{"formula": "clean silicon (001) 2×1 surface with one gallium atom just beneath the site", "case": "reaction PH3(g) → PH2* + H* (dissociative adsorption) at the two atoms of one dimer (bare Si and bare Si), 2.36 nm² surface cell", "xc": "rev-vdW-DF2//r2SCAN+rVV10", "remark": "not checked against measurements; the adsorbed state is at another site", "precursor-state adsorption energy before reaction (negative = bound) [eV]": -1.14}
{"formula": "amorphous InGaZnO_x (In/Ga/Zn molar ratio 1/4/1)", "case": "O atom (bonded to 2 Ga and 1 Zn; 3.57 Å from the defect) at interstitial H (charge -1; as a hydroxyl; nearest metals Ga at 2.4 Å, Ga at 2.4 Å, Ga at 2.4 Å, Ga at 2.5 Å and Ga at 2.8 Å)", "xc": "r²SCAN", "remark": "not checked against measurements; a learned potential made the glass; it may ionize in a larger cell; metals trap two of the electrons, and in HSE06 such forms are almost never as stable as charge +1; without the cell's charged background, about 0.2 eV higher per unit of positive charge; with the core hole its sign may differ", "O 1s binding energy shift in the initial-state approximation, relative to the O mean in the pristine film [eV]": -0.35, "O 1s BE shift (initial state only, same atom, defective minus pristine) [eV]": 0.05}